Simulation summary

2H-tungsten(IV) selenide [No. 194] was studied in B3LYP (remark: it relaxed far from the starting structure; the highest of several in any direction), where its ωLO(q → 0) equals 302 cm⁻¹.